First-principles data

compound, space group, system, method, remark, result
gas-phase dissociation PhCF3⁺ → C7H5F2⁺ (SMILES F[C](F)c1ccccc1) + F, -, parent molecule: trifluoromethylbenzene, ωB97M-V//ωB97X-D3(BJ), not checked against measurements, dissociation energy at 0 K 2.44 eV
H⁻ + CH2FCH2⁺ (rearranged) ion-pair channel of gas-phase C2H5F under electron impact, -, parent molecule: fluoroethane, B2GP-PLYP-D3(BJ)//ωB97X-D3(BJ), not checked against measurements, thermochemical threshold energy at 0 K 11.46 eV
α-Al2O3, "R-3c, No. 167", "interstitial In atom (In_i), in the lowest-lying minimum on its diffusion path", hybrid DFT (HSE06), not checked against measurements, "lowest principal value of the elastic dipole (positive if it expands the crystal) (charge +3, Fermi level at the valence band top) 20.3 eV; middle principal value of the elastic dipole (positive if it expands the crystal) (charge +3, Fermi level at the valence band top) 25.6 eV; highest principal value of the elastic dipole (positive if it expands the crystal) (charge +3, Fermi level at the valence band top) 62.2 eV"
self-trapped-hole peroxide state (q = +2) in a-In-Ga-Zn-O with In:Ga:Zn = 1:4:1, -, "in the few-Å vicinity of a VBM O atom, initially threefold coordinated (Ga 1.83 Å, Ga 1.84 Å, Zn 1.96 Å), electron chemical potential at the CBM, w.r.t. the pristine film", DFT (r2SCAN), "a learned potential made the glass; not checked against measurements, and a related check on crystals missed; one site in one model", formation energy (charge +2) 3.39 eV
clean (2 × 1) Si(001) surface, -, "band of the Si-H stretch of SiH bonded to three Si (one mode per cell) at the reacting site after the step H2O(g) → OH* + H* (at the two atoms of one dimer (bare Si and bare Si)), 2.4 nm² supercell", rev-vdW-DF2, the product may have lower forms, harmonic wavenumber 2084 cm-1
AlN, -, "Cd-for-Al substitution (Cd_Al), total magnetic moment 1 μB for q = 0 and 0 μB for q = -1", hybrid DFT (HSE06), -, transition level above valence band (0/-1) 0.99 eV; transition level below conduction band (0/-1) 4.61 eV
substitutional F at the O site in low-density amorphous InGaZnO4 (ρ = 5.53 g/cm³), -, "O site with Ga–O = 1.90 Å and In–O = 2.25, 2.25, 2.32 Å before defect formation, EF = E_CBM, chemical potentials from ½F2 and ½O2", DFT (r2SCAN), a learned potential made the glass; not checked against measurements; one site in one model, formation energy (charge +1) -1.31 eV
the first intermediate in the aqueous cleavage of the Si-N bond of SiF3-N(SiH3)2 (a cluster model of silicon nitride) by HCl, -, "3 further explicit waters, etchant at 1 mol/L, its parts already together, associative path; at this point: adduct", ωB97M-V/SMD//B3LYP-D4, -, Si-N Wiberg bond order (bond to the leaving group) 0.75; intrinsic atomic orbital charge on the central Si 1.98 e; intrinsic atomic orbital charge on the leaving N -1.33 e; Si-O Wiberg bond order (new bond) 0.52
capture of a free electron by vapor-phase RhI(CO)3 with dissociation to RhI(CO)2⁻ + CO, -, -, r2SCAN-D4//ωB97X-D3(BJ), not checked against measurements, thermochemical threshold energy at 0 K -0.95 eV
"amorphous mixed oxide of indium, gallium and zinc in the atomic proportions 1:3:6", -, "O atom (bonded to 1 Ga and 2 Zn; 2.94 Å from the defect) at an O vacancy (charge +2; the missing O was bonded to 2 Ga and 2 Zn; nearest metals Zn at 2.4 Å, Ga at 2.4 Å, Zn at 2.5 Å, Ga at 3.0 Å and Zn at 3.1 Å)", DFT (r2SCAN), "not checked against measurements; a learned potential made the glass; without the cell's charged background, about 0.2 eV higher per unit of positive charge; with the core hole its sign may differ", initial-state O 1s binding-energy shift (relative to its element's mean in the defect-free film) 0.63 eV; initial-state O 1s binding-energy shift (relative to the same atom without the defect) 0.56 eV
amorphous oxide of In and Zn in the atomic ratio 5:1, -, "O atom (bonded to 4 In; 2.89 Å from the defect) at an O vacancy holding two H (charge 0; as two H on metals; the missing O was bonded to 4 In and 1 Zn; nearest metals Zn at 1.7 Å, In at 2.4 Å, In at 2.6 Å, In at 2.7 Å and In at 2.7 Å)", DFT (r2SCAN), such values missed their lab check; a learned potential made the glass, quadrupole coupling C_Q of ¹⁷O 1.72 MHz; field-gradient asymmetry η 0.50
Ga3Pd7, "C2/m, No. 12", "r2SCAN-relaxed structure, b < c < a", r2SCAN + SOC + Boltzmann transport with a constant relaxation time, the same calculation in r2SCAN missed its lab check on Hall coefficients for a constant mean free path; so anisotropic that a polycrystal's value can lie far from the mean, ordinary weak-field Hall coefficient at 295 K (negative if electron-like) (averaged over directions) 0.961 ×10⁻¹⁰ m³/C
"freestanding HfO2 membrane with (100) faces and 2 cation layers, derived from the polar oIII polymorph (Pca2_1)", -, "polar axis: c, in-plane lattice: relaxed, reference area: as cut, adsorbates: none", one-shot HSE06 on r2SCAN+rVV10 orbitals and geometries, "not checked against measurements; the film left that phase as it relaxed, and what it became depends on the search; the k-mesh can miss a band edge", ionisation energy (mean of both faces) 9.54 eV; electron affinity (mean of both faces) 2.63 eV; calculated band gap (counting any surface states) 6.91 eV
HfCp2Me2 adsorbed on bare Co(0001), -, "coverage 1.19 per nm², intact", rev-vdW-DF2, the same calculation in r2SCAN+rVV10 missed its lab check, adsorption energy (negative if bound) -1.02 eV
α-CaGe2, -, geometry optimized at the r²SCAN level, r2SCAN + SOC + Boltzmann transport with a constant relaxation time, the same calculation in r2SCAN missed its lab check on Hall coefficients for a constant mean free path; the mean Hall coefficient's sign depends on the scattering that is assumed, ordinary weak-field Hall coefficient at 295 K (negative if electron-like) (field along a) 50.7 ×10⁻¹⁰ m³/C; ordinary weak-field Hall coefficient at 295 K (negative if electron-like) (field along c) 5.82 ×10⁻¹⁰ m³/C; ordinary weak-field Hall coefficient at 295 K (negative if electron-like) (averaged over directions) 35.7 ×10⁻¹⁰ m³/C
CaF2, Fm-3m, interstitial Li, DFT (r2SCAN), the guest may have taken a host atom's site; this charge state isn't settled, "distance from the Li atom to its nearest neighbour, F (charge -1) 1.72 Å"
LuRhGe, Pnma, "r2SCAN structure, axes b < a < c", r2SCAN + SOC, -, ballistic conductance per area (across the (001) plane) 0.256 ×10¹⁵ S/m²; ballistic conductance per area (across the (100) plane) 0.250 ×10¹⁵ S/m²; ballistic conductance per area (across the (010) plane) 0.365 ×10¹⁵ S/m²; ballistic conductance per area (across the (110) plane) 0.338 ×10¹⁵ S/m²; ballistic conductance per area (across the (101) plane) 0.277 ×10¹⁵ S/m²; ballistic conductance per area (across the (011) plane) 0.360 ×10¹⁵ S/m²
SiH3N(CH3)2 adsorbed on Si-terminated tetragonal MoSi2(112), -, -, rev-vdW-DF2, -, zero-point energy change on adsorption 0.06 eV; net Bader charge on the adsorbate -0.06 e; work function change on adsorption (one adsorbate per 1.24 nm²) -0.99 eV; highest harmonic wavenumber of the adsorbate 3028 cm-1
Sb substituting for one Si atom at a depth of 0.6 Å in Co/Si-terminated CoSi(100), -, optimized geometry has Sb off its nominal site, r2SCAN+rVV10 on rescaled rev-vdW-DF2 geometries, the same calculation in rev-vdW-DF2 missed its lab check on pure metals; the slab may have a lower magnetic state; the clean slab may be magnetic, "substitution energy (Sb taken from gaseous SbH3 minus 3/2 H2, Si returned to solid Si) -0.67 eV"
wurtzite ZnO with Li on 4.17% of the cation sites and In on 4.17% of the cation sites, -, "stress-free, one quasi-random Zn44Li2In2O48 cell", hybrid DFT (HSE06), the same calculation in r2SCAN+rVV10 missed its lab check, optical permittivity perpendicular to c 3.72; optical permittivity along c 3.78
substitutional fluorine impurity (F_O) in amorphous In-Ga-Zn-O of composition In:Ga:Zn = 2:1:2, -, "parent site O, CN = 3: Ga (1.90 Å), In (2.04 Å), In (2.11 Å)", hybrid DFT (HSE06), a learned potential made the glass; not checked against measurements; one site in one model, "reaction energy of filling the O vacancy (negative if favourable) (from ½F2, charge 0 when empty and +1 when filled, Fermi level at the conduction band minimum) -4.02 eV; reaction energy of filling the O vacancy (negative if favourable) (from ½F2, charge +2 when empty and +1 when filled, Fermi level at the conduction band minimum) -3.77 eV"
formation of the PH⁻ product ion from gas-phase PH(SiH3)⁻ by SiH3 loss, -, -, ωB97M-V//ωB97X-D3(BJ), not checked against measurements, dissociation energy at 0 K 3.72 eV
aqueous equilibrium [Fe(H2O)6]²⁺ + C2H4O7P2⁴⁻ ⇌ [Fe(C2H4O7P2)(H2O)4]²⁻ + 2 H2O, -, "ligand, in any protonation state: 1-hydroxyethane-1,1-diphosphonate", PBE0-D3(BJ)/SMD//B3LYP-D4 with no outer waters, the same calculation in ωB97M-V/SMD missed its lab check; the method's mean absolute error on like measurements is 8.8 log units, log10 of the binding constant at 25 °C 30.0
Al8Mo3, C2/m, "interstitial Al, cell with β = 101°", PBEsol + transition-state theory with r2SCAN vibrations, the same calculation in r2SCAN missed its lab check on diffusion in compounds, log10 of the defect's own diffusion coefficient in cm²/s at 300 °C (along a) -12.8
Mo(110) with half a monolayer of O adsorbed at three-fold hollows in a (2×1) pattern, -, "surface Mo atom (bonded to H, O and 10 Mo, and to C of the adsorbate; 1.0 Å below the adsorbate-free surface's top heavy atom) beside intact adsorbed AlEt3, 0.89 nm⁻² coverage", r2SCAN on r2SCAN+rVV10 geometries, "at best metastable, as a reacted form is lower", "Bader charge of Mo (ground state) 0.46 e; Bader charge of Mo (with the core hole, counting its charge) 0.02 e"
"vacancy-compensated Ba-doped Hf0.5Zr0.5O2 (monoclinic, P21/c) with 9.38% Ba on cation sites and 4.69% vacancies on O sites", -, "0 GPa, Zr15Hf14Ba3O61 quasirandom supercell, single configuration", DFT (PBEsol), not checked against measurements, mean optical permittivity 5.04
the reaction CH3CH2CH2C* → CH3CH2CHC* + H* on Al/Sc-terminated Al3Sc(111), -, -, rev-vdW-DF2, not checked against measurements, reaction energy (each species adsorbed separately) -0.26 eV
amorphous oxide of Ga and Zn in the atomic ratio 1:1, -, "Zn atom (bonded to 4 O; 2.94 Å from the defect) at interstitial H (charge +1; as a hydroxyl; nearest metals Ga at 2.3 Å, Zn at 2.3 Å, Ga at 2.4 Å, Ga at 2.6 Å and Zn at 2.8 Å)", HSE06 on r2SCAN geometries, such values missed their lab check; a learned potential made the glass, quadrupole coupling C_Q of ⁶⁷Zn 27.9 MHz
adsorbate-free Ru (0001) facet, -, "C atom (bonded to H and 2 C, and to Ru of the surface; one of 3 alike) of intact adsorbed benzene, 0.99 nm⁻² coverage", r2SCAN ΔSCF on r2SCAN+rVV10 geometries, not checked against measurements, "core-level C 1s binding-energy shift (relative to C bonded to H and 2 C in gaseous C6H6, after adding the adsorbate-free surface's work function) -1.03 eV; initial-state part of the C 1s shift (relative to C bonded to H and 2 C in gaseous C6H6, after adding the adsorbate-free surface's work function) 1.80 eV; final-state (screening) part of the C 1s shift (relative to C bonded to H and 2 C in gaseous C6H6, after adding the adsorbate-free surface's work function) -2.83 eV"
the gas-phase ion-pair formation e⁻ + Ni(CO)3(NMe3) → Ni(CO)2(NMe3)⁻ + CO⁺ + e⁻, -, -, ωB97M-V//ωB97X-D3(BJ), not checked against measurements; the double hybrid and the other functionals disagree, thermochemical threshold energy at 0 K 15.37 eV
Al_Mo defect in an MIM stack of amorphous SiO2 between Mo(110) electrodes with an excess of 1.8 O/nm², -, "outermost electrode layer at interface 1, site coordinated by 6 Mo + 2 O, 8.9×10¹³ cm⁻²", hybrid DFT (HSE06), one site in one model, Bader charge of the Al atom 1.45 e
reaction TiCl2* + H* → TiCl* + HCl* on Si/Ti-terminated C54-TiSi2(131) (axes a < b < c), -, -, optB88-vdW//rev-vdW-DF2, the same calculation in rev-vdW-DF2 missed its lab check; freeing the products takes more than this barrier; the saddle is mainly another motion than the bond's breaking; a reactant or product has no intact minimum, activation barrier from the separately adsorbed reactants 3.00 eV